Rb3Tl2AgO2S (P-4m2) was studied in HSE06 hybrid DFT (remark: doubtful: it includes the strain energy of another functional's geometry), where its ΔE_mix vs. P4/mmm Rb5AgO2S and P4/mmm Tl5AgO2S equals -8.475 meV atom⁻¹.